Simulation summary

formula; space group; case; theory; surface energy per unit area [J m⁻²]
Y3GeN2(10-10); P63/mmc; -; r2SCAN; 1.1
Y5BS4; C2/m; (31-2) surface; r2SCAN; 0.8
Fe7Al(211); Im-3m; -; r2SCAN; 2.6
CdBe2Se3(100); Fdd2; -; r2SCAN+rVV10; 0.5
PbCl2-type ThS2; Pnma; (100) surface; r2SCAN+rVV10; 0.9
Ag3Te2S(130); Cmcm; -; r2SCAN+rVV10; 0.3
Sc3AgGa2(10-18); P-3m1; -; r2SCAN; 1.4
Hg3BeSe4; I-42m; (102) surface; r2SCAN; 0.2
LuMn6Sn6(0001); P6/mmm; -; r2SCAN; 0.8
ordered In0.5GaAl0.5O3(110); C2/c; -; r2SCAN; 1.1
ordered AlAs0.5P0.5(113); P-4m2; -; r2SCAN; 1.2
HfZr4C4(001); I4/m; -; r2SCAN; 1.7
RbIn3S5(100); P2/m; -; r2SCAN; 0.4
chalcopyrite magnesium germanium arsenide(001); -; -; r2SCAN+rVV10; 0.9
CCl2F2 (dichlorodifluoromethane); Fdd2; (120) face; r2SCAN+rVV10; 0.1
LiBa2In7(100); P-4m2; -; r2SCAN+rVV10; 0.8